Calculated properties

Task: estimate the r2SCAN+rVV10//rev-vdW-DF2 result for Si₂Cl₆* dissociation to SiCl₂SiCl₃* + Cl* on the Co/Si termination of CoSi(100), Cl-precovered at 6.8 nm⁻² (supercell area of 1.17 nm²) (remark: the same calculation in rev-vdW-DF2 missed its lab check on clean surfaces' barriers; the slab's lower magnetic state isn't used; it binds differently on the clean surface).
Answer: TS energy shift, covered minus clean surface, gas-referenced 3.57 eV

Q: What does RPBE//rev-vdW-DF2 give for the reaction Rh(EtCp)(CO)2* + O* → Rh(cyclo[C(CHCH3)CHCHCHCH])(CO)2* + OH* on Rh(111) precovered with 7.6 O per nm² (supercell area of 1.57 nm²) (remark: the layer has a lower arrangement that the search missed; the layer rearranges into a higher form than its reference, and a lower one may exist; the search may have missed a lower arrangement of the layer; the clean surface's cell may differ in width)?
A: The TS energy shift, covered minus clean surface, gas-referenced is 2.00 eV.

Q: What does optB88-vdW//rev-vdW-DF2 give for transfer of an H atom from adsorbed Mo((CH₃)₃CN)2(N(CH₃)₂)2 to the Mo(321) surface, giving Mo((CH₃)₃CN)2(CH₃NCH₂)(N(CH₃)₂)* + H*, with 16.2 B atoms per nm² already adsorbed (supercell area of 1.67 nm²) (remark: the same calculation in rev-vdW-DF2 missed its lab check on clean surfaces' barriers; the barrier may be far too high, as the path may not begin at the reactant's lowest pose; only an estimate, as no saddle converged; the clean surface's value is doubtful)?
A: The TS energy shift, covered minus clean surface, gas-referenced is 1.43 eV.

Q: What does r2SCAN+rVV10//rev-vdW-DF2 give for the reaction Ir(hfac)(CO)2* + H* → Ir(CO)2* + Hhfac* on Ir(211) precovered with 5.5 H per nm² (1.82 nm² cell, Hhfac: hexafluoroacetylacetone (enol), hfac: hexafluoroacetylacetonate) (remark: the same calculation in rev-vdW-DF2 missed its lab check on clean surfaces' barriers; the clean surface's value is doubtful; the clean surface's cell may differ in width)?
A: The TS energy shift, covered minus clean surface, gas-referenced is 1.14 eV.

Task: estimate the r2SCAN+rVV10//rev-vdW-DF2 result for the reaction Co(tmeda)Cl2* → Co(tmeda)Cl* + Cl* on Si-terminated CoSi2(111) precovered with 6.1 Co per nm² (1.49 nm² cell, tmeda: tetramethylethylenediamine) (remark: the same calculation in rev-vdW-DF2 missed its lab check on clean surfaces' barriers; the saddle has no imaginary mode on a rigid slab; the clean surface was searched harder than the layer; the clean surface's value is doubtful; it binds differently on the clean surface; the top lies below the separated reactants or products).
Answer: TS energy shift, covered minus clean surface, gas-referenced -0.33 eV

Q: What does optB88-vdW//rev-vdW-DF2 give for the reaction Ru(dmpd)2* → Ru(dmpd)* + dmpd* on Ru(0001) precovered with 1.3 dmpd per nm² (1.59 nm² cell, dmpd: 2,4-dimethylpentadienyl) (remark: the same calculation in rev-vdW-DF2 missed its lab check on clean surfaces' barriers; the clean surface's value is doubtful; the clean surface was searched harder than the layer; the saddle is mainly another motion than the bond's breaking; it binds differently on the clean surface)?
A: The TS energy shift, covered minus clean surface, gas-referenced is 1.07 eV.

Task: estimate the rev-vdW-DF2 result for the dissociation of adsorbed MoBr₄ into adsorbed MoBr₃ and Br on Cl-covered, Si-terminated tetragonal MoSi₂(112) (8.1 Cl nm⁻²) (supercell area of 1.24 nm²) (remark: this method missed its lab check on clean surfaces' barriers; the layer has a lower arrangement that the search missed; the saddle has no imaginary mode on a rigid slab; the surface itself rearranges; the layer rearranges into a higher form than its reference, and a lower one may exist; may include a further rebuilding of the surface; it binds differently on the clean surface).
Answer: TS energy shift, covered minus clean surface, gas-referenced 3.65 eV

Task: estimate the RPBE//rev-vdW-DF2 result for the reaction Ti(N(CH3)2)2Cl2* → Ti(N(CH3)2)2Cl* + Cl* on Al-terminated Al3Ti(110) precovered with 8.6 Cl per nm² (supercell area of 1.4 nm²) (remark: the surface itself rearranges; the layer rearranges into a higher form than its reference, and a lower one may exist; may include a further rebuilding of the surface; the layer is metastable; only an estimate, as no saddle converged; it binds differently on the clean surface).
Answer: TS energy shift, covered minus clean surface, gas-referenced 2.03 eV

Task: estimate the optB88-vdW//rev-vdW-DF2 result for H loss from adsorbed CH₂CH to give C₂H₂* and H* on Al/Rh-terminated RhAl(110) with 15.8 atoms/nm² of predeposited Al (supercell area of 1.01 nm²) (remark: the same calculation in rev-vdW-DF2 missed its lab check on clean surfaces' barriers).
Answer: TS energy shift, covered minus clean surface, gas-referenced 0.19 eV

Task: estimate the rev-vdW-DF2 result for hydrogen transfer to the surface (CH₃CH(CH₂)CH₃* → CH₃C(CH₂)CH₃* + H*) on θ-CuAl₂(001) with Al termination and an initial N adatom density of 8.2 nm⁻² (supercell area of 1.46 nm²) (remark: this method missed its lab check on clean surfaces' barriers; the layer has a lower arrangement that the search missed; the surface itself rearranges; the layer rearranges into a higher form than its reference, and a lower one may exist; the search may have missed a lower arrangement of the layer; may include a further rebuilding of the surface).
Answer: TS energy shift, covered minus clean surface, gas-referenced -0.07 eV

Task: estimate the RPBE//rev-vdW-DF2 result for the reaction TaCl* → Ta* + Cl* on Al-terminated Al₃Ta(110) precovered with 17.2 Al per nm² (supercell area of 1.4 nm²) (remark: a lower path, on which other bonds change too, may exist; the top lies below the separated reactants or products).
Answer: TS energy shift, covered minus clean surface, gas-referenced 0.18 eV

Q: What does optB88-vdW//rev-vdW-DF2 give for the reaction AlH(CH3)2* → Al(CH3)2* + H* on Al-terminated RuAl(100) precovered with 2.5 Me-amd per nm² (1.61 nm² cell, Me-amd: N,N'-dimethylacetamidinate) (remark: the same calculation in rev-vdW-DF2 missed its lab check on clean surfaces' barriers; the clean surface's cell may differ in width)?
A: The TS energy shift, covered minus clean surface, gas-referenced is 0.07 eV.